Q: What does hybrid DFT (HSE06) give for an O vacancy (charge +1; the missing O was bonded to 1 Ga and 3 Zn; nearest metals Ga at 2.0 Å, Zn at 2.1 Å, Zn at 2.3 Å, Zn at 2.4 Å and Zn at 3.5 Å) in non-crystalline Ga-Zn oxide of metal composition Ga:Zn = 1:2 (remark: not checked against measurements; a learned potential made the glass)?
A: The energy relative to the mean of the two neighbouring charge states (positive if this form is never stable) is 0.73 eV.

Task: estimate the HSE06-D3(BJ)//r2SCAN+rVV10 result for the etch step (*O)2SiF2 + HF(g) + HF(g) → (*O)SiF3 + *OH + HF(g) (HF breaking the Si-O back bond, with a second HF as the proton's relay; once the site has reacted with 1 HF) on amorphous SiO2 with a surface concentration of 1.4 free –OH sites/nm² (at the Si that starts bonded to F at 1.58, F at 1.58, O at 1.59 and O at 1.60 Å, whose 1.60 Å bond breaks, 1.45 nm² cell) (remark: not checked against measurements; a lower adsorbed state, with the proton already passed, may exist; one patch of a glass that a learned potential made; one site of one small amorphous model; the surface is metastable, as it has a lower form).
Answer: co-adsorption energy of both molecules before reaction (negative if bound) -0.84 eV

Q: What does r2SCAN + spin-orbit coupling + Boltzmann transport with a constant mean free path give for intermetallic Ba5Al5Sn in P-6m2 (r2SCAN structure) (remark: not checked against measurements)?
A: The transverse orbital magnetoresistance Δρ/ρ (averaged over three axes, with field times mean free path at 100 T nm) is 1.1 %, the transverse orbital magnetoresistance Δρ/ρ (averaged over three axes, with field times mean free path at 1000 T nm) is 32 %, the longitudinal orbital magnetoresistance Δρ/ρ (averaged over three axes, with field times mean free path at 100 T nm) is 0.25 % and the longitudinal orbital magnetoresistance Δρ/ρ (averaged over three axes, with field times mean free path at 1000 T nm) is 4.2 %.

Task: estimate the r2SCAN+rVV10 result for originally adsorbate-free amorphous HfO2 following an uptake of 10.0 HCl per nm² (1.20 nm² cell) (remark: a rebuilt layer, which a real surface needn't reach; one patch of a glass that a learned potential made).
Answer: number of broken back bonds in the cell 10

Task: estimate the LAK result for Heusler Ni2VGa (r2SCAN structure) (remark: the lattice has imaginary phonons at 295 K in one or more functionals).
Answer: mean Fermi velocity 3.04 ×10⁵ m/s

Q: What does RPBE ΔSCF on r2SCAN+rVV10 geometries give for a surface Si atom (bonded to 4 Ni and Si, and to N of the adsorbate; level with the adsorbate-free surface's top heavy atom) beside intact adsorbed SiH2(NMe2)2 on clean (010) face of orthorhombic NiSi (Pnma, shortest axis b) (coverage 0.89 per nm²) (remark: its lab check passed, but had no case like this; the thin slab distorts; the surface is metastable, as it has a lower form)?
A: The core-level Si 2p3/2 binding energy (from the Fermi level, calibrated to one measured line) is 100.20 eV and the core-level Si 2p3/2 binding-energy shift (relative to the substrate's own line) is 0.52 eV.

Q: What does harmonic transition-state theory on r2SCAN+rVV10//rev-vdW-DF2 give for the reaction CCCC* → 2 C2* on Co/Si-terminated CoSi(100) (remark: the same calculation in rev-vdW-DF2 missed its lab check on barriers; the slab's lower magnetic state isn't used)?
A: The log10 of the forward rate constant in s⁻¹ (200 °C) is 4.4, the log10 of the forward rate constant in s⁻¹ (300 °C) is 5.8, the log10 of the forward rate constant in s⁻¹ (400 °C) is 6.7 and the log10 of the backward rate constant in s⁻¹ (300 °C, per site at unit coverages) is 1.5.

Q: What does RPBE + defect scattering theory give for substitutional Ru on the Ir site (Ru_Ir) in intermetallic IrAl in Pm-3m (remark: not checked against measurements; may not be converged with the cell's size; spin-orbit coupling would change it)?
A: The residual resistivity in the dilute limit is 0.768 μΩ cm per at.%.